Simulation summary

| Compound | Symmetry | Case | Functional | Net spin on the atom (in its Voronoi cell) [electrons] |
|---|---|---|---|---|
| 3C-SiC | F-43m | Co on Si's site, 3C polytype, charge 0, spin 1/2, about Cs symmetry, nucleus: Si with 4 C at 1.87 to 1.89 Å, 3.13 Å from the atom with the most spin, mean of 2 alike | DD-PBE0 on HSE06 geometries | 0.013 |